| formula | symmetry | case | theory | remark | result |
|---|---|---|---|---|---|
| W(CO)6 adsorbed on fluorinated β-Ga2O3(010), with 2.9 terminal F and 8.7 bridging F per nm² | - | coverage 0.73 per nm², intact | r²SCAN+rVV10 | the surface is metastable, as it has a lower form | deformation energy of the surface 0.11 eV; deformation energy of the adsorbate 0.09 eV; interaction energy (E_int) of the distorted fragments, adsorbate and surface -1.30 eV; nonlocal correlation contribution to the adsorption energy (dispersion) -0.54 eV |
| TaN | P-62m | Ag on N's site | PBEsol on r²SCAN geometries | not checked against measurements; may not be converged with the cell's size | Ag impurity formation energy, referenced to bulk Ag and N2 10.17 eV |
| bare w-ZnO(10-10) | - | ordered monolayer of the sulfonic acid C6H6O3S (R-SO3H → RSO3* + H*, R = phenyl, H* on a surface anion), molecular coverage 2.98 nm⁻², 1 per periodic cell | optB88-vdW on rev-vdW-DF2 geometries | not checked against measurements | SAM formation energy per molecule vs the unfunctionalized surface and gas-phase precursor (negative if exothermic) -3.20 eV |
| SiH2F2 + AlH3 → SiH3F + AlH2F TS (ligand exchange, gas phase) | - | singlet pathway | ωB97X-D3(BJ) | - | r(Si–F) for the bond being broken 1.90 angstrom; MBO of the breaking Si–F bond 0.50; r(Al–H) for the bond being broken 1.73 angstrom; MBO of the breaking Al–H bond 0.41; r(Si–H) for the bond being formed 1.65 angstrom; Mayer bond order of the developing silicon–hydrogen bond 0.53 |